Calculated properties

Q: What does r2SCAN+rVV10 give for orthorhombic Cs$_2$MnVSe$_4$ in Fddd, orthorhombic?
A: The shortest V–Se bond length is 2.34 Å, the shortest Mn–Se bond length is 2.49 Å and the shortest Cs–Se bond length is 3.61 Å.